DFT results

Crystal	Symmetry	System	Method	Remark	Highest phonon wavenumber at q = 0 (without LO–TO splitting) [cm⁻¹]
Ca2Ag8ZnHg	P-6m2	on the lattice of Sr2Ag8ZnHg	PBEsol	without LO-TO splitting	216
2Ha-tantalum diselenide	-	under uniaxial strain of -0.8% in the [1-100] direction	r²SCAN+D3(BJ)	without LO-TO splitting	269
Co2AlSi2	P-3m1, no. 164	biaxial ε_∥ = +2%, (0001) plane	PBEsol	without LO-TO splitting	445
K2TlVSe4	I-42m	-2% uniaxial strain along [001]	HSE06	without LO-TO splitting	384